Simulation summary

- Ag7CoF12 (P-1): r2SCAN+U C11 52.8 GPa, C12 47.9 GPa, C13 43.4 GPa, C22 114 GPa, C23 61.0 GPa, C33 95.6 GPa
- InNb6Te3Se5 (P-6): r2SCAN meta-GGA C11 124 GPa, C12 46.9 GPa, C13 52.6 GPa, C33 171 GPa, C44 57.1 GPa
- Y2CdS4 thiospinel: r2SCAN+rVV10 C11 90.8 GPa, C12 59.6 GPa, C44 30.5 GPa
- DyCo3Ga2 (P6/mmm): r2SCAN meta-GGA C11 217 GPa, C12 104 GPa, C13 84.3 GPa, C33 226 GPa, C44 58.3 GPa
- Pt4Ga3Ge (Pm): r2SCAN meta-GGA C46 -0.8 GPa
- GaVO4 (Pnc2): r2SCAN meta-GGA C11 384 GPa, C12 153 GPa, C13 134 GPa, C22 311 GPa, C23 136 GPa, C33 275 GPa
- Sr7Mn4O13 (P21/c): r2SCAN+U C44 45.5 GPa, C55 57.5 GPa, C66 57.9 GPa, C15 -22.1 GPa, C25 3.1 GPa, C35 -13.4 GPa
- C20H12N2O4Pb (P-1): r2SCAN+rVV10 C11 22.5 GPa, C12 14.9 GPa, C13 5.1 GPa, C22 46.0 GPa, C23 11.9 GPa, C33 26.0 GPa
- C10H11ClN2O2S (P-1): r2SCAN+rVV10 C24 -1.9 GPa, C25 2.3 GPa, C26 -4.3 GPa, C34 5.8 GPa, C35 -4.0 GPa, C36 -1.6 GPa
- C26H16CuN4O4 (P-1): r2SCAN+rVV10 C11 27.2 GPa, C12 31.7 GPa, C13 18.4 GPa, C22 52.9 GPa, C23 8.4 GPa, C33 41.2 GPa
- Zr3O3N2 (Cm): r2SCAN meta-GGA C44 97.0 GPa, C55 80.5 GPa, C66 33.1 GPa, C15 4.3 GPa, C25 -0.4 GPa, C35 -5.9 GPa
- BaAgCoF6 (P1): r2SCAN+U C11 47.3 GPa, C12 24.1 GPa, C13 25.0 GPa, C22 87.6 GPa, C23 38.0 GPa, C33 87.0 GPa
- Cu4SbP10 (R3m): r2SCAN meta-GGA C11 146 GPa, C12 46.5 GPa, C13 40.3 GPa, C33 203 GPa, C44 53.7 GPa, C14 16.2 GPa
- Co3Al9Si (P63/mmc): r2SCAN meta-GGA C11 254 GPa, C12 103 GPa, C13 64.4 GPa, C33 292 GPa, C44 85.7 GPa
- CeHf3O8 (P-1): r2SCAN meta-GGA C45 5.3 GPa, C46 4.9 GPa, C56 17.3 GPa
- CdP4O11 (P-1): r2SCAN meta-GGA C11 70.0 GPa, C12 7.1 GPa, C13 11.0 GPa, C22 72.3 GPa, C23 14.7 GPa, C33 59.7 GPa
- NaVSi2O6 (C2/c): r2SCAN+U C11 228 GPa, C12 93.1 GPa, C13 54.8 GPa, C22 210 GPa, C23 64.1 GPa, C33 289 GPa
- LiSr4B3N6 (Im-3m): r2SCAN meta-GGA C11 138 GPa, C12 50.3 GPa, C44 42.2 GPa
- NaP5 (Pnma): r2SCAN meta-GGA C11 79.7 GPa, C12 11.2 GPa, C13 38.8 GPa, C22 146 GPa, C23 7.5 GPa, C33 47.5 GPa
- CrFeGaC (P-3m1): r2SCAN meta-GGA C11 296 GPa, C12 99.4 GPa, C13 89.0 GPa, C33 296 GPa, C44 91.3 GPa, C14 -2.7 GPa
- CuCr(PO4)2 (P21/m): r2SCAN+U C46 8.0 GPa
- YPt6Ga4 (P-6m2): r2SCAN meta-GGA C11 241 GPa, C12 160 GPa, C13 152 GPa, C33 235 GPa, C44 54.2 GPa
- AuCr2Se4 (Fd-3m): r2SCAN meta-GGA C11 97.7 GPa, C12 70.7 GPa, C44 22.9 GPa
- elpasolite Rb2NaYF6 (Fm-3m): r2SCAN meta-GGA C11 81.9 GPa, C12 20.5 GPa, C44 18.7 GPa
- Mo2O5 (I-4): r2SCAN+U C11 239 GPa, C12 108 GPa, C13 82.6 GPa, C33 275 GPa, C44 36.7 GPa, C66 66.9 GPa
- Ni3Sn4 (R-3m): r2SCAN meta-GGA C11 175 GPa, C12 91.1 GPa, C13 72.3 GPa, C33 184 GPa, C44 68.8 GPa, C14 -0.4 GPa
- Ag5SeF4 (I4/m): r2SCAN meta-GGA C16 8.8 GPa
- La4N2Te2S (C2/m): r2SCAN+rVV10 C46 -0.2 GPa
- PbAl2I2Br6 (C2/m): r2SCAN+rVV10 C11 20.2 GPa, C12 9.5 GPa, C13 8.1 GPa, C22 9.6 GPa, C23 7.9 GPa, C33 21.1 GPa
- HgCo(SeCN)4 (I-4): r2SCAN meta-GGA C11 24.6 GPa, C12 7.2 GPa, C13 7.7 GPa, C33 8.2 GPa, C44 4.8 GPa, C66 2.6 GPa
- Ca3Pt2Zn4 (C2/m): r2SCAN meta-GGA C11 74.9 GPa, C12 48.6 GPa, C13 28.1 GPa, C22 95.4 GPa, C23 59.7 GPa, C33 65.7 GPa
- ScGa2AlS6 (C2/c): r2SCAN meta-GGA C44 51.6 GPa, C55 43.9 GPa, C66 29.7 GPa, C15 2.2 GPa, C25 10.0 GPa, C35 -14.4 GPa